First-principles data

Crystal & Space group & System & Functional & Remark & Result & experiment \\
\hline
trigonal AuSbO$_2$ & P3m1 & - & PBEsol+D3(BJ) & doubtful & hole mass (harmonic mean over directions) 1.006 m_e & - \\
PbSi4 & I-4m2 & - & DFT-LDA & - & density of states within about 0.2 eV of the Fermi level 0.087 states/eV per atom & - \\
trigonal Ca$_2$NF & P$\bar{3}$m1 & - & r2SCAN meta-GGA & - & mean electron mass 0.39 m_e & - \\
monoclinic GePdNi$_2$Si$_4$ & Pm & - & RPBE & - & energy of formation -0.14 eV/atom & - \\
tetragonal CrAu$_4$ & I4/m & collinear AFM, moments changing sign from one (110) plane to the next & GGA-PBE & - & volume 17.4 Å³/atom & - \\
B-Ta$_2$O$_5$ & C2/c & - & HSE06@PBE & - & calculated band gap 5.01 eV & Ta2O5 (phase not stated): band gap = 3.9 eV \\
InGa3P4 & R3m & +1.2% uniaxial strain along [1-100] & DFT-LDA & - & mean electron mass 0.11 m_e & - \\
orthorhombic Zr$_4$Hf$_4$CN$_7$ & Amm2 & at a pressure of 5 GPa & GGA-PBEsol & - & density of states within about 0.4 eV of the Fermi level 0.272 states/eV per atom & - \\
trigonal Ta$_4$WVC$_6$ & P3m1 & - & PET-OMAD-S (machine-learned potential) & - & bulk modulus 311 GPa & - \\
monoclinic WMo$_4$As$_4$P & Cm & - & GGA-PBEsol & - & density of states within about 0.2 eV of the Fermi level 0.442 states/eV per atom & - \\
hexagonal WVS4 & P-6m2 & - & PBE+D3(BJ) & - & lattice constant a 3.146 Å; lattice constant c 11.85 Å; density 5.935 g/cm³; mean distance to the nearest neighbour 2.373 Å; shortest distance from S to its first shell of neighbours 2.342 Å; longest distance from S to its first shell of neighbours 2.404 Å & - \\
antiperovskite Ti$_3$AlN & - & -1.5% [110] uniaxial strain & HSE06 hybrid DFT & - & calculated band gap 0.00 eV & - \\